Neutral nitrogen at an interstitial site in Ca2PtNi3 in R-3m, no. 166 (24-atom cell, from the pure elements) was studied in PET-OMat-S (machine-learned potential), where its E_form equals -0.31 eV.

Be3HgS4 in P-43m, no. 215 was studied in HSE, where its E_form equals -0.85 eV/atom.

Within r2SCAN+SOC, Ba3SrMg8 in R3m is found to have an electronic density of states near the Fermi level (within about 0.4 eV) of 0.832 states/eV per atom.

CsRbF4 in Cmmm, no. 65 was studied in r2SCAN+SOC, where its electronic density of states near the Fermi level (within about 0.4 eV) equals 0.689 states/eV per atom and its ΔE_mix vs. I4/mmm CsF2 and I4/mmm RbF2 equals 8.151 meV per atom.

Within GGA-PBEsol, TaNb2Ru3GeSi2 in Amm2 is found to have a mean atomic volume of 14.7 Å^3/atom.

The (100) surface of Pt7SnSb2 in I4/mmm (7.9 Å film) was studied in r²SCAN, where its specific surface energy equals 1.30 J m⁻².

A substitutional tellurium impurity at the selenium site (site 1 of 4) in Pb7S3Se4 in Cm, no. 8 (1 in 12) was studied in HSE (remark: doubtful: it includes the strain energy of another functional's geometry), where its energy of substitution equals 0.45 eV.

the (11-20) ZnIn4P4S surface in R3m, no. 160 (8.2 Å film) was studied in PBEsol+U, where its electron affinity χ equals 4.04 eV.

A neutral scandium vacancy (site 2 of 3) in Sc6InAlN8 in P-42m, no. 111 (32-atom cell) was studied in vdW-DF-cx (remark: doubtful: the moment doesn't fit the electron count, so bands are partly filled on this k-mesh), where its M_tot per cell equals 0.778 μ_B and its maximum site-projected spin moment equals 0.145 μ_B.

Within DFT-LDA, SrH2PbO2Br2 in Cm is found to have a computed direct band gap of 3.019 eV.

Within HSEsol, a neutral Pd-on-Si antisite in Zr2PdSi2 in Immm (35-atom cell) is found to have an electronic density of states near the Fermi level (within about 0.4 eV) of 0.457 states/eV per atom.

Within GGA-PBEsol, Na2Li2SnO4 in P-1, no. 2 (remark: doubtful: it relaxed to a cell whose proportions differ from the given one's by over 8%) is found to have a mean atomic volume of 11.9 Å^3/atom.

Within GGA-PBEsol, the (100) GaTaO4 surface in I41md, no. 109 (9.8 Å film) is found to have an electron affinity χ of 5.61 eV.

Within HSE, the (10-10) Nb2Ru surface in P-3m1, no. 164 (3.9 Å film) is found to have an electronic density of states near the Fermi level (within about 0.2 eV) of 0.927 states/eV per atom.

A neutral niobium self-interstitial in Cu3NbS2Te2 in Cmm2, no. 35 (32-atom cell) was studied in r²SCAN, where its largest host-atom relaxation distance equals 2.888 Å.

Re substituting for Ge in chalcopyrite ZnGeP2 in I-42d (1 in 8) was studied in r²SCAN, where its cell parameter a equals 5.445 Å, its length of lattice vector c equals 10.74 Å, its ⟨d⟩ from the doped site to its 4 NNs equals 2.281 Å and its ΔV/V (per-atom volumes) equals -0.017 %.

Within optB88-vdW, a (001) surface slab of CaSn2Te3 (about 13 Å thick ({110} on the underlying cubic axes)) is found to have a valence band maximum below the vacuum level of 4.90 eV.

Within DFT-LDA, a neutral indium vacancy in NaInGe in F-43m, no. 216 (24-atom cell, from the pure elements) is found to have an E_form of 2.17 eV.

SnPt3S8 in P2/m, no. 10 was studied in HLE17, where its effective mass of electrons equals 0.61 m0.

Within PET-OMat-S (machine-learned potential), K3Na3Bi2 in P3m1 is found to have an arithmetic mean of the Voigt and Reuss shear moduli of 7.22 GPa, a Young's modulus (Voigt–Reuss–Hill average) of 18.17 GPa, an elastic stiffness c11 of 25.64 GPa, an elastic stiffness c12 of 8.44 GPa, an elastic stiffness c13 of 5.88 GPa and an elastic stiffness c33 of 22.11 GPa.

the (010) Sr2N2F surface in C2/c, no. 15 (4.2 Å film) was studied in r²SCAN, where its electronic density of states near the Fermi level (within about 0.2 eV) equals 0.851 states/eV per atom.

Within r²SCAN, a neutral ytterbium vacancy in Ba2YbReO6 in Fm-3m, no. 225 (40-atom cell) is found to have a mean radial shift ⟨Δr⟩ of the defect's first neighbours (negative if inward) of 0.089 Å and a largest host-atom relaxation distance of 0.129 Å.

Within r2SCAN+SOC, a substitutional iridium impurity at the germanium site (10-fold site) in Nb5Ge3 in Fmmm, no. 69 (1 in 12) (remark: doubtful: it includes the strain energy of another functional's geometry) is found to have an energy of substitution of 0.62 eV.

BaLaNO in Pmc21 was studied in GGA-PBEsol, where its low-frequency dielectric constant equals 14.9.